| compound | case | theory | result |
|---|---|---|---|
| second transition state in the aqueous cleavage of the Nb-N bond of NbO(OH)2-NHNbO(OH)2 (a cluster model of the oxidised surface of a nitride of Nb) by H3PO4 | 3 further explicit waters, etchant at 1 mol/L, a path on which the metal first binds the new group; at this point: H transfer | B3LYP-D4/C-PCM | distance between the central Nb and the leaving N 2.217 angstrom; magnitude of the imaginary frequency ν‡ 499 1/cm |
| gaseous Nb(NMe2)⁻ | quartet, anion of: (dimethylamido)niobium | ωB97X-D3(BJ) | interatomic distance d(Nb-N) 2.000 angstrom |
| gaseous Nb(NtBu)H | name: (tert-butylimido)hydridoniobium | ωB97X-D3(BJ) | interatomic distance d(Nb-N) 1.726 angstrom; center–ligand internuclear distance R(Nb–H) 1.795 angstrom; angle subtended at Nb by H and N 103 deg |
| the second transition state in the aqueous cleavage of the Nb-N bond of NbO(OH)2-NHNbO(OH)2 (a cluster model of the oxidised surface of a nitride of Nb) by HF with H3O⁺ | 3 further explicit waters, etchant at 1 mol/L, its parts already together, a path on which the metal first binds the new group; at this point: Nb-N breaks | B3LYP-D4/C-PCM | distance between the central Nb and the leaving N 3.300 angstrom; magnitude of the imaginary frequency ν‡ 71 1/cm |